[transition-state theory on RPBE with r²SCAN+rVV10's prefactor] a single Cu adatom on Mo(110) with Pt in a quarter of its top layer (remark: not checked against measurements; the added element's arrangement is assumed; the prefactor is assumed, and may be tenfold off): rate per path of exchange with a surface atom (25 °C) = 43 s⁻¹, rate per path of exchange with a surface atom (100 °C) = 6300 s⁻¹, rate per path of exchange with a surface atom (250 °C) = 1.9e+06 s⁻¹, rate per path of exchange with a surface atom (400 °C) = 4.4e+07 s⁻¹
[r²SCAN with a full core hole] non-crystalline In–Ga–Zn oxide with [In]:[Ga]:[Zn] = 1:2:1, O atom (of a hydroxyl; neighbours In at 2.21 Å (which has 6 O), In at 2.25 Å (5 O); H at 0.977 Å; 0.98 Å from the defect) at interstitial H (charge +1; as a hydroxyl; nearest metals Ga at 2.4 Å, In at 2.6 Å, In at 2.7 Å, In at 2.9 Å and In at 3.0 Å) (remark: such values missed their lab check; a learned potential made the glass): shift of the onset of the O K-edge absorption (relative to the same atom without the defect) = 1.29 eV, shift of the centroid of the O K-edge absorption (relative to the same atom without the defect) = 0.98 eV